First-principles data

| Crystal | System | Theory | Remark | Average C nearest-neighbor distance [Å] | Distance of C from the ideal lattice position [Å] | Mean NN distance d_NN of the replaced atom (undoped host) [Å] |
|---|---|---|---|---|---|---|
| SiGe (F-43m) with C on 1.56% of the Si sites (3.7×10²⁰ cm⁻³) | ordered alloy, periodic array of neutral dopants, at the undoped r2SCAN lattice, site symmetry -43m | r2SCAN | not checked against measurements | 2.113 | 0.00 | 2.402 |